Calculated properties

* BaCaCu4O6 (P21/m): BEEF-vdW (remark: doubtful: the gap is so narrow that the bands may be inverted) mean electron effective mass 1.08 m_e
* GeTiO3 (P4mm), at 12 GPa: GGA-PBEsol (remark: doubtful) mean electron effective mass 0.90 m_e
* LiInC (P6_3/mmc, hexagonal): LDA (VWN) mean electron effective mass 0.06 m_e
* Mg5SnS4Te2 (P3m1, trigonal): TASK mean electron effective mass 1.08 m_e